compound, theory, result
"Si hopping along O-Si⁴⁺-O in amorphous SiO2, model A (around 79: Si-O-Si 137° and 138°)", PET-MAD (a learned potential), energy change in the hop 0.292 eV; migration barrier 1.80 eV
O/Ru(0001) (1000 L O2 at 250 K), BEEF-vdW (VASP), adsorption energy of the last O atoms -1.30 eV; mean O adsorption energy -2.14 eV
(10-11) boundary between ruthenium grains with interstitial oxygen impurities in cavities 1 and 3, PET-MAD (a learned potential), segregation energy per defect -0.867 eV; boundary energy -1.71 J/m²; excess volume 1.50 Å